The (11-1) surface of Hg6Si2O7 (C2/m) was studied in r2SCAN+rVV10, where its surface energy per unit area equals 0.61 J/m^2.

Ca2Ni6As5 (#12) was studied in DFT-r2SCAN, where its ΔH_f equals -0.53 eV/atom.

Within DFT-r2SCAN, HoRh2Ge2(103) (#139) is found to have a vacuum work function of 4.39 eV.

Within r2SCAN+rVV10, defect chalcopyrite HgAl2Te4 is found to have a ΔH_f of -0.46 eV/atom.

Within r2SCAN+rVV10, AgPN2 (I-42d) is found to have a ΔH_f of -0.23 eV/atom.

Hf2TcIn (P4/mmm) was studied in r2SCAN+rVV10, where its bulk modulus B equals 146 GPa.

Sc3Zn3N(110) (#227) was studied in r2SCAN+rVV10, where its surface energy per unit area equals 1.89 J/m^2.

Within DFT-r2SCAN, the (010) surface of MgCoSi2 (Cmcm) (no spin) is found to have a surface energy per unit area of 1.36 J/m^2.

SrZnNi(PO4)2 (#2) was studied in r2SCAN+U, where its modulus of elasticity in shear equals 47 GPa and its modulus of elasticity equals 120 GPa.

Within DFT-r2SCAN, Mn3Al5 (#123) (no spin) is found to have a ρ of 4.89 g/cm3, a cohesive energy per atom of 3.46 eV/atom and a Fermi-level density of states of 1.63 per eV per atom.

PbTi2O6 (#12) was studied in r2SCAN+U, where its average volume per atom equals 12.1 Å^3/atom.

Al7TiW12O48 (P1) was studied in DFT-r2SCAN (remark: the magnetic order is undecided), where its total magnetic moment per atom equals 0.01 μB/atom.

K3Ca2RuO6 (#12) was studied in DFT-r2SCAN, where its total magnetic moment per atom equals 0.00 μB/atom.

Sc2TiO5 (Cmc21) was studied in G0W0 from r2SCAN, where its theoretical offset of the smallest direct gap above the band gap in G0W0 with SOC equals 0.04 eV.

Within r2SCAN+rVV10, KCd2Sb2(001) (#139) is found to have a surface energy per unit area of 0.27 J/m^2.

HfTi3N4 (#65) was studied in DFT (LDA), where its average volume per atom equals 9.6 Å^3/atom.

orthorhombic neodymium chromite(100) (on: anion) was studied in r2SCAN+U, where its E_ads(H) on an anion equals -0.46 eV.

Mn2FeReO6 (#14) was studied in r2SCAN+U, where its bulk modulus B equals 153 GPa.

Within DFT-r2SCAN, Pr5Si3(102) (#140) is found to have a vacuum work function of 3.02 eV.

SmCu6In6(100) (#71) was studied in DFT-r2SCAN, where its surface energy per unit area equals 1.03 J/m^2.

Within r2SCAN+rVV10, Ti5Sb3 (#62) is found to have a ρ of 6.65 g/cm3, an E_hull (compound itself excluded from the hull) of -2 meV per atom, a cohesive energy per atom of 4.70 eV/atom and a Fermi-level density of states of 0.68 per eV per atom.

ZnIn2GeN4(001) (#121) was studied in r2SCAN+rVV10 (remark: may be polar), where its surface energy per unit area equals 2.47 J/m^2.

tetragonal silver indium selenide was studied in r2SCAN+rVV10, where its proportion of the equilibrium crystal habit covered by {001} faces equals 0.0 %.

Within DFT-r2SCAN, HfZr2SnO8(001) (#3) (on: cation) (remark: with the H2O split) is found to have an E_ad of H2O on a metal(loid) cation of -1.78 eV and a relative energy of adsorption ΔE_ad(H2O) − ΔE_ad(NH3) at a surface metal or metalloid ion of -0.28 eV.